First-principles data

## Sn2CuBaGe [I4mm, #107]
DFT-LDA results
remark: doubtful: it includes the strain energy of another functional's geometry
mixing energy relative to BaCuSn3 and BaCuGe3 in the I4mm structure: 7.814 meV atom⁻¹